AgCuMn2O4 (P-6m2)
functional: GGA-PBEsol
remark: not the ground state
formation energy: -1.1 eV per atom

Ca6Mg3AgAu2 (Cmmm)
functional: GGA-PBEsol
volume: 27 Å³ per atom